First-principles data

Substitutional Ag in Ge (at the measured lattice, charge -2, spin 1/2, about Cs symmetry, nucleus: Ge with 4 Ge at 2.45 to 2.46 Å, 6.09 Å from the atom with the most spin, mean of 2 alike) was studied in hybrid DFT (HSE06) (remark: probably depends on the cell's size; sensitive to the k-mesh; the isotropic part lacks core polarization), where its smallest-magnitude principal value of the ⁷³Ge hyperfine tensor equals -10.6 MHz, its intermediate-magnitude principal value of the ⁷³Ge hyperfine tensor equals -11.0 MHz and its largest-magnitude principal value of the ⁷³Ge hyperfine tensor equals -16.4 MHz.